Simulation summary

(210)-oriented Pt2CdSb surface (space group Pbcm, orthorhombic); r²SCAN+rVV10; surface energy σ 1.09 J m⁻²